Computed values

According to HSE06, the hafnium zirconium tin carbide HfZrSnC in P-6m2 has an average volume per atom of 17.6 Å^3/atom.
At the SCAN+rVV10 level, the calcium gallium nitride CaGaN in P4₂/mmc shows a formation energy from the elements of -0.53 eV/atom.
According to PBEsol, β-Mo₂N has a calculated bandgap energy of 0.00 eV. In the lab, Mo2N (phase not stated) shows a band gap of 0 eV (a metal, no gap).
At the evGW0@PBEsol level, the beryllium mercury magnesium selenide BeHgMg₂Se₄ in R3m shows a calculated bandgap energy of 1.65 eV.